Computed values

RPBE predicts that ordinary Hf–O bond in the vicinity of the interface of amorphous HfO2 on amorphous InGaZn4O7 (0.9 Å into the amorphous HfO2 from interface 1, total charge 0, reaction: Hf-O + H2 → Hf-H + H-O) (remark: one path at one site in one model; the reactants have a lower arrangement; not checked against measurements) has an energy of the initial state relative to the neutral site alone and H2 in the gas of 1.60 eV.
binary-encounter-Bethe (BEB) theory on Hartree-Fock orbitals with an ωB97M-V threshold predicts that gaseous FeCl(CO)3 (name: tricarbonylchloroiron) (remark: not checked against measurements; Hartree-Fock's electronic state may differ from DFT's; a ground state's spin is unsure) has a peak total electron-impact ionization cross section of 13.4 Å² and an electron energy at the peak of the ionization cross section of 96 eV.